Calculated properties

r2SCAN+rVV10 predicts that the 180° domain wall on the (21-30) plane in wurtzite CdSe (an IDB* with a kink every 2½ cells, whose step moves those kinks, at -3% biaxial strain across the polar axis) has a d_mean(Cd) inside a domain of 2.618 angstrom, an average bond length of Cd at the domain wall of 2.615 angstrom and a mean Cd bond length at the transition state for domain-wall motion of 2.610 angstrom.